DFT results

MgCd2S2Se (I-4m2) by PET-MAD-S 1.6 (machine-learned potential) → formation energy -1.08 eV/atom
VCrB (Ima2) by DFT-LDA → formation energy -0.53 eV/atom
Pb5S2Te3 (C2/m) by HSE06 hybrid DFT → formation energy -0.49 eV/atom
SrNbO3 (Imma) by DFT-LDA (remark: doubtful: it includes the strain energy of another functional's geometry) → formation energy -3.19 eV/atom
BePb2S3 (Immm) by DFT (PBEsol) → formation energy -0.43 eV/atom
CuGaSiO4 (Imma) by r2SCAN meta-GGA → formation energy -1.86 eV/atom
Pd2AgSn2 (P3m1) by SCAN+rVV10 (remark: doubtful: it includes the strain energy of another functional's geometry) → formation energy -0.35 eV/atom
Hf3Rh6ZnGa2 (Immm) by r2SCAN meta-GGA → formation energy -0.93 eV/atom